First-principles data

BaZn2GaSn (#107) | r2SCAN | unscreened plasma energy of free electrons: 4.59 eV | least unscreened plasma energy over polarisations: 4.11 eV | lowest plasmon: 11.48 eV | sunlight absorbed by an opaque piece: 44 % | daylight through a 10 nm film: 20 % | width of hyperbolic range: 0.00 eV
Ag2Ga3 (#43) | r2SCAN | unscreened plasma energy of free electrons: 6.08 eV | least unscreened plasma energy over polarisations: 5.90 eV | lowest plasmon: 12.50 eV | plasmonic quality −ε1/ε2 at 633 nm: 0.90 | sunlight absorbed by an opaque piece: 21 % | daylight through a 10 nm film: 14 %
Nb14PdPt (#65) | r2SCAN | unscreened plasma energy of free electrons: 5.11 eV | least unscreened plasma energy over polarisations: 4.37 eV | lowest plasmon: 11.32 eV | plasmonic quality −ε1/ε2 at 633 nm: 0.44 | sunlight absorbed by an opaque piece: 30 % | daylight through a 10 nm film: 18 %
Ni8Ge2Si (#71) | r2SCAN | unscreened plasma energy of free electrons: 3.77 eV | least unscreened plasma energy over polarisations: 3.00 eV | lowest plasmon: 18.69 eV | plasmonic quality −ε1/ε2 at 633 nm: 0.61 | sunlight absorbed by an opaque piece: 37 % | daylight through a 10 nm film: 31 %
Ba2Ag6InAl (#12) | r2SCAN | unscreened plasma energy of free electrons: 3.20 eV | least unscreened plasma energy over polarisations: 3.14 eV | lowest plasmon: 7.89 eV | plasmonic quality −ε1/ε2 at 633 nm: 0.73 | sunlight absorbed by an opaque piece: 35 % | daylight through a 10 nm film: 37 %
V5Cr4Ru (P4/mmm) | r2SCAN | unscreened plasma energy of free electrons: 4.98 eV | least unscreened plasma energy over polarisations: 3.87 eV | lowest plasmon: 10.50 eV | sunlight absorbed by an opaque piece: 41 % | daylight through a 10 nm film: 12 % | width of hyperbolic range: 0.00 eV
LaRu2SiAs (#107) | r2SCAN | unscreened plasma energy of free electrons: 3.98 eV | least unscreened plasma energy over polarisations: 3.21 eV | lowest plasmon: 15.64 eV | sunlight absorbed by an opaque piece: 52 % | daylight through a 10 nm film: 28 % | width of hyperbolic range: 0.00 eV
MnFe3Al2 (#65) | r2SCAN | unscreened plasma energy of free electrons: 3.90 eV | least unscreened plasma energy over polarisations: 3.43 eV | lowest plasmon: 18.66 eV | plasmonic quality −ε1/ε2 at 633 nm: 0.25 | sunlight absorbed by an opaque piece: 39 % | daylight through a 10 nm film: 26 %